First-principles data

Boltzmann equation in PET-MAD, on a structure that the potential relaxed and DFT didn't, with Ga's mass set to 50.9 predicts that ordered In₁.₅Ga₀.₅O₃ [Ia3̄] (temperature: 300, grain: 20, mass of: Ga, mass: 50.9) has an orientationally averaged κph at room temperature from the BTE with a machine-learned force field and an artificial mass for one element of 7.70 W/m-K, a κL along the highest-κL direction with one element's mass modified (BTE, MLIP, 300 K) of 7.70 W/m-K, a lowest directional κL at room temperature from the phonon Boltzmann transport equation using a machine-learning interatomic potential, with one element's mass modified of 7.70 W/m-K, a κ_lat anisotropy (max/min) at room temperature from the phonon BTE using an ML potential, with mass substitution on one element of 1.00, a mean lattice thermal conductivity κl at room temperature from Boltzmann transport using an ML potential, with all elements monoisotopic and one assigned a different mass of 7.70 W/m-K and a mean frequency-normalised phonon broadening at room temperature from Boltzmann transport using an ML force field with one element's atomic mass artificially changed of 2.25 %. r2SCAN+U with the gap of HSE06, with independent particles gives Y₂FeCrO₆ [P2₁/c] an extinction coefficient κ of the film at a wavelength of 248 nm of 0.37 and an index of refraction of the film at 248 nm of 2.66.